Within PET-OMat-S (machine-learned potential), a neutral Yb vacancy (site 3 of 3) in Yb7Au3 (space group P63mc) (40-atom cell, Au-rich) is found to have a defect formation enthalpy ΔHf of 0.74 eV.